Calculated properties

According to RPBE + harmonic transition-state theory on rescaled r2SCAN geometries and vibrations, diffusion of interstitial nitrogen in cubic Cu (No. 225) (p(N2) = 1 bar, dilute-solution approximation, compound formation neglected) (remark: the same calculation in r2SCAN missed its lab check on diffusivities) has a log10 permeability in atoms/(m·s) at 100 °C of -25.5, a log10 permeability in atoms/(m·s) at 400 °C of -5.7 and a log10 permeability in atoms/(m·s) at 800 °C of 3.5.
According to r2SCAN + harmonic transition-state theory, diffusion of interstitial nitrogen in tetragonal Ru2Al3 (No. 139) (direction of highest diffusivity, in the (001) plane, exposed to N2 at 1 bar, treated as a dilute solid solution with no compound precipitation) (remark: not checked against measurements; reaching this path from the most stable site may cost more) has a log10 permeability in atoms/(m·s) at 100 °C of -6.2, a log10 permeability in atoms/(m·s) at 400 °C of 4.4 and a log10 permeability in atoms/(m·s) at 800 °C of 9.4.